| Formula | Symmetry | System | Method | Calculated band-gap energy [eV] |
|---|---|---|---|---|
| Ru₄HfGe₃ | Pmmm, no. 47 | - | HSE06 | 0.00 |
| TaNbPd6 | P-6m2 | -2% biaxial strain in the (11-20) plane | HSE06 | 0.00 |
| W₂MnMgO₈ | P2, no. 3 | moments aligned in the same direction | HSE06 | 2.61 |
| In3Ga4AlN8 | Pm | - | GW (G0W0 from r²SCAN) | 1.74 |